{"compound": "Al2IrTi(1 0 0)", "space_group": "I-4m2, tetragonal", "system": "slab thickness = 9.7 Å", "method": "MS-B86bl", "remark": "doubtful: it includes the strain energy of another functional's geometry", "surface energy [J/m²]": 1.92}
{"compound": "AsCuGa2Se2(1 1 0)", "space_group": "Cmc21, orthorhombic", "system": "slab thickness = 11.9 Å", "method": "PET-OMAD-S (machine-learned potential)", "surface energy [J/m²]": 0.35}
{"compound": "AuCu3Sn4", "space_group": "P-3m1", "system": "(10-10) surface, 10.8 Å film", "method": "DFT-PBEsol", "work function [eV]": 4.39}
{"compound": "6H-zinc sulfide", "space_group": "P63mc, hexagonal", "system": "neutral sulfur-site vacancy (V(S)) (site 2 of 3), zinc-rich, 36 atoms/cell", "method": "SevenNet-l3i5 (machine-learned potential)", "defect formation energy [eV]": 2.31}
{"compound": "fluorite-type PtSn2", "method": "DFT (LDA)", "density of states within about 0.4 eV of the Fermi level [states/eV per atom]": 0.379}
{"compound": "Ge3Pd2(1 0 0)", "space_group": "Pnma, orthorhombic", "system": "slab thickness = 8.4 Å", "method": "DFT (r2SCAN)", "remark": "doubtful", "density of states within about 0.2 eV of the Fermi level [states/eV per atom]": 0.652}
{"compound": "IrNiScY(1 1 0)", "space_group": "F-43m, cubic", "system": "slab thickness = 9.2 Å", "method": "DFT (r2SCAN)", "surface energy [J/m²]": 1.34}
{"compound": "ordered CoAs0.25Sb0.75", "space_group": "Pmm2, orthorhombic", "system": "neutral arsenic self-interstitial (As(i)), 32-atom host supercell, chemical potentials taken from the elemental phases", "method": "rVV10", "remark": "doubtful: it includes the strain energy of another functional's geometry", "defect formation energy [eV]": 4.31}
{"compound": "cadmium germanium nitride (CdGeN2)", "space_group": "I-42d, tetragonal", "system": "gallium substituting for cadmium (Ga(Cd)), 1-in-10 replacement", "method": "hybrid DFT (HSE06)", "remark": "doubtful: it includes the strain energy of another functional's geometry", "substitution energy [eV]": 0.18}
{"compound": "BaZnP", "space_group": "C2/m", "system": "(100) surface, 11.4 Å film", "method": "DFT (r2SCAN)", "electron affinity [eV]": 2.84}
{"compound": "CsRb4Br5", "space_group": "I4/mmm", "system": "(001) surface, 17.3 Å film", "method": "hybrid DFT (HSE06)", "surface energy [J/m²]": 0.10}
{"compound": "wilkmanite (trinickel tetraselenide)", "space_group": "C2/m, monoclinic", "system": "(0 0 1) slab, slab thickness = 10.5 Å", "method": "DFT (r2SCAN)", "density of states within about 0.2 eV of the Fermi level [states/eV per atom]": 0.663}